Simulation summary

| formula | symmetry | system | theory | remark | formation energy [eV] |
|---|---|---|---|---|---|
| calcium dicarbide (CaC2) | I4/mmm, tetragonal | neutral carbon vacancy defect (VC), 48-atom host supercell, Ca-rich regime | DFT (LDA) | doubtful: it includes the strain energy of another functional's geometry | 3.4 |
| Mo2 Si8 Ta1 Ti1 | C222, orthorhombic | neutral hydrogen interstitial defect (H_i), supercell size: 24 atoms, reference: pure elements | MACE-MPA-0 (machine-learned potential) | - | 0.9 |
| S1 Se1 W1 | P-6m2, hexagonal | neutral tungsten vacancy defect (VW) (next to 6 Se), supercell size: 24 atoms, reference: pure elements | MACE-MPA-0+D3(BJ) (machine-learned potential) | - | 3.3 |
| CsGaS2-mC16 | C2/c, monoclinic | neutral cesium vacancy defect (VCs), supercell size: 32 atoms, reference: pure elements | DFT (LDA) | doubtful: it includes the strain energy of another functional's geometry | 4.0 |
| La5Sb3 | P63/mcm | neutral La vacancy (5-fold site), 32-atom cell, La-rich | PET-OMat-S (machine-learned potential) | - | 2.0 |
| Al3 As5 In3 P1 | P3m1, trigonal | neutral arsenic-on-indium antisite defect (AsIn) (site 3 of 3), supercell size: 36 atoms, reference: pure elements | PET-OMat-S (machine-learned potential) | - | 1.4 |
| ordered InGa0.5Al0.5O3 | P-6m2, hexagonal | neutral aluminum-on-indium antisite defect (AlIn), supercell size: 40 atoms, reference: pure elements | PET-OMat-S+D3(BJ) (machine-learned potential) | - | -2.8 |
| Ni2MnSi | Fm-3m | neutral Ni vacancy, 32-atom cell, from the pure elements | DFT (PBEsol) | - | 0.7 |
| hafnium chloronitride (HfNCl) | Pmmn, orthorhombic | neutral chlorine vacancy defect (VCl), supercell size: 24 atoms, reference: pure elements | DFT (LDA) | doubtful: it includes the strain energy of another functional's geometry | 5.2 |
| Co3InSnS2 | R-3m | neutral S-on-Sn antisite, 28-atom cell, from the pure elements | DFT (PBEsol) | - | 1.5 |
| C2 Hf1 Si1 | P3m1, trigonal | neutral hafnium vacancy defect (VHf) (site 1 of 3), supercell size: 36 atoms, reference: pure elements | DFT (PBEsol) | - | 7.6 |
| ferroelectric LiTaO3 | R3c | neutral O vacancy, 40-atom cell, from the pure elements | DFT (PBE) | doubtful: it includes the strain energy of another functional's geometry | 6.5 |
| ordered GaSe0.5S0.5 | - | neutral sulfur-on-selenium antisite defect (SSe) in a sheet, supercell size: 32 atoms, reference: pure elements | PET-OMat-S (machine-learned potential) | - | -0.1 |
| C2 Mo1 Ta1 | P-6m2, hexagonal | neutral hydrogen interstitial defect (H_i), supercell size: 36 atoms, reference: pure elements | DFT (r2SCAN) | - | -0.3 |
| Sb2Te3 | - | neutral Sb-on-Te antisite (3-fold site) in a sheet, under -2% of biaxial strain in its plane, 45-atom cell, Sb-rich | RPBE | doubtful: it includes the strain energy of another functional's geometry | 0.6 |
| Si4 Ta1 Ti1 | F222, orthorhombic | neutral titanium vacancy defect (VTi), supercell size: 36 atoms, reference: pure elements | DFT (PBEsol) | - | 4.0 |
| CuAu-ordered InGaSb2 | P-4m2 | neutral Ga vacancy, 32-atom cell, from the pure elements | PET-OMat-S (machine-learned potential) | - | 1.9 |
| ordered Mg0.75Zn0.25O | Cmmm, orthorhombic | neutral zinc vacancy defect (VZn), biaxially strained by -1% in the (001) plane ({110} in cubic notation), cell of 32 atoms, elemental reference states | SevenNet-l3i5 (machine-learned potential) | - | 4.4 |
| magnesium telluride (MgTe) | Cmc2_1, orthorhombic | neutral native tellurium interstitial (Te_i), +1.5% biaxial (10-10) strain, 32-atom supercell, Mg-rich conditions | DFT (PBE) | - | 3.0 |
| TiSn2SSe5 | P3m1 | neutral S-on-Se antisite (site 4 of 5), 36-atom cell, from the pure elements | SevenNet-l3i5+D3(BJ) (machine-learned potential) | - | -0.3 |
| CdZnW2O8 | P2 | neutral O vacancy (site 2 of 4), 24-atom cell, from the pure elements | DFT (PBE) | - | 4.0 |
| chalcopyrite CuGaS2 | I-42d | neutral Cu vacancy, 32-atom cell, from the pure elements | MACE-MPA-0 (machine-learned potential) | - | 0.5 |
| As1 In1 Pt5 | P4/mmm, tetragonal | neutral arsenic-on-indium antisite defect (AsIn), supercell size: 28 atoms, reference: pure elements | DFT (PBE) | - | 1.9 |
| Hf1 S1 Se1 | P3m1, trigonal | neutral selenium vacancy defect (VSe), +1.5% biaxial (0001) strain, 27-atom supercell, elemental reference states | r²SCAN+D3(BJ)+SOC | doubtful: it includes the strain energy of another functional's geometry | 3.9 |